Simulation summary

Li-Ca-Bi compound LiCaBi in Pnma, for T = 600 K
functional: r2SCAN+rVV10
cubic-to-harmonic force ratio in percent at classical thermal displacements: 28
100 × τ<sub>4ph</sub>⁻¹/τ<sub>total</sub>⁻¹ for heat-carrying modes: 20
percentage contribution of tunneling to thermal conductivity: 7

strontium copper oxide (SrCu<sub>2</sub>O<sub>2</sub>) in I4<sub>1</sub>/amd
functional: r2SCAN
O rms displacement ⟨u²⟩^(1/2) per Cartesian component at 0 K: 6.4 pm
O rms displacement ⟨u²⟩^(1/2) per Cartesian component at 300 K: 11.4 pm
Cu rms displacement ⟨u²⟩^(1/2) per Cartesian component at 0 K: 5.0 pm
Cu rms displacement ⟨u²⟩^(1/2) per Cartesian component at 300 K: 11.6 pm
Sr rms displacement ⟨u²⟩^(1/2) per Cartesian component at 0 K: 4.3 pm
Sr rms displacement ⟨u²⟩^(1/2) per Cartesian component at 300 K: 9.6 pm